With ωB97M-V//r2SCAN+rVV10, we obtain for the reaction Mo(CO)6 → Mo(CO)5* + CO on amorphous HfO2 with 6.7 F per nm² (1.19 nm² cell) (remark: r2SCAN+rVV10 missed its lab check on barriers; includes a rearrangement of the surface; one patch of a glass that a learned potential made; the slab has a lower form) an activation barrier from the adsorbed state of 1.48 eV.

Calculations on the reaction O-[C3H9Si]* + ZrCp(NMe2)3 → O-Zr(C5H5)(NMe2)2* + [C3H9Si]NMe2 (ZrCp(NMe2)3 = (cyclopentadienyl)tris(dimethylamido)zirconium) at a full inhibitor layer of (dimethylamino)trimethylsilane (bound by SiMe3(NMe2) + H* → SiC3H9* + C2H7N; 2.8 per nm²), less one molecule per cell, on amorphous SiO2 with 4.1 OH per nm² (1.45 nm² cell, gas at 10 Pa) with transition-state theory on optB88-vdW//r2SCAN+rVV10 (remark: not checked against measurements; a higher saddle may lie on the way; a spectator ligand has slipped on or left its metal; from a constrained structure, not a true saddle; one patch of a glass that a learned potential made; the slab has a lower form; with estimated vibrations) yield a log₁₀ of the net reaction rate per surface site (s⁻¹) at 150 °C, side reactions ignored of -26.0, a log₁₀ of the net reaction rate per surface site (s⁻¹) at 250 °C, side reactions ignored of -21.7 and a log₁₀ of the net reaction rate per surface site (s⁻¹) at 350 °C, side reactions ignored of -18.8.

Calculations on Mo(C6H6)2 adsorbed on a full inhibitor layer of butanethiol (bound by BuSH → C4H9S* + ½ H2; 6.1 per nm²), less one molecule per cell, on clean W(110) surface (1.48 nm² cell) with r2SCAN+rVV10 (remark: the reference layer relaxed to a lower form) yield a closest C···H contact, C of the molecule to H of an inhibitor of 2.58 Å, a Mo height of the precursor above the pristine layer's top heavy atom of 2.4 Å and a Bader charge of the adsorbate of 0.02 e.

With optB88-vdW//r2SCAN+rVV10, we obtain for the reaction [C8H17S]* + MoO2Cl2 → Cl* + [C8H17S]MoO2Cl at a full inhibitor layer of 1-octanethiol (bound by OctSH → C8H17S* + ½ H2; 5.6 per nm²) on clean TiN(100) (1.78 nm² cell) (remark: not checked against measurements) a ΔE_rxn (separated reactants → separated products) of 1.96 eV.

Calculations on the reaction HfCp(OMe)3 → Hf(C5H5)(OMe)2* + OMe* (HfCp(OMe)3 = (cyclopentadienyl)trimethoxohafnium) at a full inhibitor layer of acetylacetone (enol) (bound by Hacac → C5H7O2* + ½ H2; 2.7 per nm²) on clean Cu(111) surface (1.48 nm² cell, gas at 10 Pa) with transition-state theory on optB88-vdW//r2SCAN+rVV10 (remark: not checked against measurements; an unconfirmed saddle; the inhibitors move aside, over an unknown barrier; with estimated vibrations) yield an Arrhenius E_a of the reaction from the adsorbed state at 250 °C of 0.44 eV, a decadic logarithm of the rate coefficient in s⁻¹ for reaction out of the adsorbed state at 250 °C of 6.2 and a log10 of the forward turnover frequency in s⁻¹ at 250 °C, neglecting the reverse reaction of -1.2.

Calculations on bis(ethylcyclopentadienyl)ruthenium adsorbed on a full inhibitor layer of 1-hexene (bound by BuCHCH2 → C6H11* + ½ H2; 4.4 per nm²), less one molecule per cell, on clean Ru(0001) surface (1.57 nm² cell) with transition-state theory on optB88-vdW//r2SCAN+rVV10 (remark: not checked against measurements; with estimated vibrations) yield a molecular desorption activation energy from the local Arrhenius slope at 250 °C of 1.17 eV, a log10(k_des/s⁻¹) for molecular desorption at 150 °C of 4.3, a log10(k_des/s⁻¹) for molecular desorption at 250 °C of 7.0 and a log10(k_des/s⁻¹) for molecular desorption at 350 °C of 8.8.

Calculations on the reaction Ru(tmm)(CO)3 → Ru(tmm)(CO)2* + CO (Ru(tmm)(CO)3 = tricarbonyl(trimethylenemethane)ruthenium) at a full inhibitor layer of ethanol (bound by EtOH + OH* → C2H5O* + H2O; 3.4 per nm²), less one molecule per cell, on amorphous MoO3 with an OH density of 4.1 nm⁻², as a model of native Mo oxide (1.46 nm² cell, gas at 10 Pa) with transition-state theory on rev-vdW-DF2//r2SCAN+rVV10 (remark: not checked against measurements; from a constrained structure, not a true saddle; one patch of a glass that a learned potential made; with estimated vibrations) yield a decadic logarithm of the rate coefficient in s⁻¹ for reaction out of the adsorbed state at 250 °C of -0.6.

Calculations on MoCl5 adsorbed on a full inhibitor layer of aniline (bound by aniline + OH* → C6H6N* + H2O; 3.8 per nm²), less one molecule per cell, on disordered RuO2 layer on Ru(0001), with 3.8 OH per nm² (a model of ruthenium's native oxide) (1.57 nm² cell) with r2SCAN+rVV10 (remark: one patch of a glass that a learned potential made) yield a closest Cl···H contact, Cl of the molecule to H of an inhibitor of 2.26 Å, a d(Cl_ads–Ru_surf), shortest of 2.56 Å, a Mo height of the precursor above the pristine layer's top heavy atom of -2.1 Å and a Bader charge of the adsorbate of -0.65 e.